Computed values

Formula & Symmetry & Functional & Shear modulus [GPa] & E [GPa] & Negative ratio of transverse to axial strain & Theoretical density [g/cm3] & B [GPa] & A^U \\
\hline
C$_6$H$_4$Cu$_2$N$_4$S$_2$ & #14 & r²SCAN+rVV10 & 6.6 & 17.9 & 0.35 & 2.34 & 18.5 & 6.3 \\
RbNa2Cu3As2 & R-3m & r2SCAN & 19.2 & 47.2 & 0.23 & 4.54 & 27.2 & 2.0 \\